| crystal | space group | theory | result |
|---|---|---|---|
| NiVF8 | P-1 | r2SCAN+U | ΔHf -2.4 eV per atom |
| Ti₆Nb₇Mo₃Cu₂ | P4mm | r2SCAN | volume 16 Å³ per atom |
| RbBF4 | Pnma | r2SCAN | calculated Eg^dir 8.97 eV |
| CuSiO3 | Pmma | vdW-DF3-opt2 | site magnetic moment (max.) 0.61 Bohr magnetons; μ0M 0.00 T; E(lowest non-FM order) − E(FM) -23 meV per magnetic atom |
| Tl₂NiMnCl₆ | P4/mbm | r2SCAN+U | volume 24 Å³ per atom |
| Na₄CaO₃ | P-1 | r2SCAN | volume 15 Å³ per atom |
| copper trifluoride | R-3c | r2SCAN+rVV10 | ΔHf -1.7 eV per atom |
| Ni3Zr4S8 | Cm | r2SCAN | volume 18 Å³ per atom |